Calculated properties

At the PBEsol level, Fe at the Mo position (Fe(Mo)) in triclinic V₃W₃Mo (P1̄) (1 in 4) shows a density of states within about 0.4 eV of the Fermi level of 0.681 states/eV per atom. At the PBEsol level, a (100)-oriented triclinic SrCl₄ surface (P1̄) (20.3 Å film) shows an ionization energy of 7.31 eV. According to LDA, tetragonal Ti₈AgAuGa₆ (I4/mmm) (remark: doubtful: it includes the strain energy of another functional's geometry) has a formation energy of -0.46 eV/atom. According to LDA, Cl at the S position (Cl(S)) (site 2 of 2) in trigonal In₅GaSe₄S₂ (P3m1) (1 in 6) (remark: doubtful) has a net spin moment of the cell of 0.327 μB and a largest spin moment on one atom of 0.024 μB. At the rev-vdW-DF2 level, BiSe2 (C2/m) shows a theoretical band gap of 0.58 eV. According to PBEsol, monoclinic TaMo₃Se₈ (Pm) has a density of states within about 0.4 eV of the Fermi level of 0.342 states/eV per atom. According to PBEsol, tetragonal La₂Y₂Sn₂O (I4/mmm) has a density of states within about 0.4 eV of the Fermi level of 0.796 states/eV per atom. At the r²SCAN+rVV10 level, K substituting for Rb in RbPO3 (P21/c) (1 in 8) (remark: doubtful: the cell isn't fully relaxed) shows a substitution energy of 0.05 eV. According to PBEsol, orthorhombic In₂Al₂NP₃ (Amm2) has a volume of 19.8 Å³/atom. At the HSE06 level, Ga at the Zr position (Ga(Zr)) in tetragonal Co₂ZrSi₂ (I4/mmm) (1 in 5) shows a density of states within about 0.4 eV of the Fermi level of 0.285 states/eV per atom. According to HSE06+D3(BJ), orthorhombic CuC₂N₃ (Cmcm) has a theoretical widest gap near the Fermi level of 3.452 eV and a theoretical gap between filled and empty levels of 3.452 eV. At the r²SCAN level, a neutral Hf vacancy defect (Vac(Hf)) in cubic ScHf₆N₈ (Fm3̄m) (30-atom cell) shows a density of states within about 0.4 eV of the Fermi level of 0.088 states/eV per atom.